First-principles data

Q: What does DFT-r2SCAN give for the yttrium silver sulfide Y2AgS [Cmcm]?
A: The B0 is 82 GPa.